First-principles data

| compound | method | remark | segregation energy from the energetically most favorable site in bulk molybdenum (negative if exothermic) [eV] |
|---|---|---|---|
| grain boundary diffusion of Nb in bcc Mo along the Σ3(111)[11̄0] symmetric tilt boundary | DFT-r2SCAN | this method missed its lab check | -0.05 |